First-principles data

Al3B4N4P3 (space group Imm2, No. 44) by HSE06 => calculated band gap 0.0 eV
NiCo6Ge (space group P-6m2) by PBEsol => calculated band gap 0.0 eV
PbGeS3 (space group P-31m, No. 162) by vdW-DF3-opt1 => calculated band gap 0.0 eV; vs observed: PbGeS3 (monoclinic, P21/c): band gap 2.4 eV
Hf2Mn4Al3 (space group P-3m1), on the lattice of Ti2Mn4Al3 by PBEsol+DMFT => calculated band gap 0.0 eV
In3AlAs2Sb2 (space group P-4m2, No. 115), +1.2% uniaxial strain along [100] by HSE06 => calculated band gap 0.5 eV
UPtSn (space group F-43m, No. 216) by HSE06 => calculated band gap 0.0 eV
Sn5SiC4 (space group Cm, No. 8) by r2SCAN => calculated band gap 0.0 eV
Mg4ZnSe5 (space group R-3m, No. 166), on the lattice of Cd4ZnSe5 by BEEF-vdW => calculated band gap 0.9 eV
CrSeBr (chromium selenide bromide) (space group C2/m, No. 12), spins 120° spiral by PBEsol => calculated band gap 0.8 eV
LaHgGa2Al4 (space group P4/mmm, No. 123) by PBEsol+D3 => calculated band gap 0.0 eV
NbMo8 (space group I4/mmm, No. 139) by HSEsol => calculated band gap 0.0 eV
ScIrRh2 (space group P4/mmm) by HSE06 => calculated band gap 0.0 eV
Hf2ZrVN4 (space group Pmmm, No. 47) by HISS => calculated band gap 0.0 eV
AgSnCl3 (space group P1, No. 1) by evGW0@r²SCAN => calculated band gap 4.8 eV
Hg4P6N12S (space group I-43m, No. 217) by LDA => calculated band gap 2.1 eV
TlF (thallium monofluoride) (space group P63/mmc, No. 194) by r2SCAN => calculated band gap 3.1 eV
Ta2Re2S6TeSe (space group Cm, No. 8) by r2SCAN => calculated band gap 0.0 eV
C10H12N2 (space group P21/c, No. 14) by HSE06+D3(BJ) => calculated band gap 5.0 eV
Mg2Al3GaO8 (space group R-3m, No. 166) by optPBE-vdW => calculated band gap 4.7 eV
MgCoC4N4Se4 (space group I-4, No. 82) by LDA => calculated band gap 0.7 eV
HfZr4Se5Te5 (space group P3m1, No. 156), +3% uniaxial strain along [1-100], other dimensions held by HSE06 => calculated band gap 0.0 eV
InSbSe4 (space group C2/m, No. 12) by r²SCAN+rVV10 => calculated band gap 0.0 eV
Sn2SiC (space group R3m, No. 160) by HSE06 => calculated band gap 0.0 eV
ZnSiO3 (zinc metasilicate) (space group R32, No. 155), -0.5% biaxial strain in the (0001) plane by HSE06@PBE => calculated band gap 5.4 eV
Pb3GeSe4 (space group C2/m, No. 12) by HSE06 => calculated band gap 0.4 eV
Nb2Ti3V4 (space group P-3m1, No. 164), +2% biaxial strain in the (0001) plane by PBEsol => calculated band gap 0.0 eV
Pd5AuC2 (space group C2, No. 5) by HSE03 => calculated band gap 0.0 eV
Cs2US4 (space group I4/mmm, No. 139) by HSE06 => calculated band gap 1.5 eV
Sr2NaO2I (space group R-3m, No. 166) by GW (G0W0@r²SCAN) => calculated band gap 3.4 eV
Ir2AlGa (space group Fm-3m, No. 225) by TM => calculated band gap 0.0 eV
Ba4Cu2Au (space group P-1, No. 2), C2/m order by HSE06 => calculated band gap 0.0 eV
A15 V3Pd (space group Pm-3n), +1.2% shear strain between [110] and [001] by vdW-DF2 => calculated band gap 0.0 eV; vs observed: unstrained V3Pd (A15, Pm-3n): band gap 0 eV (a metal, no gap)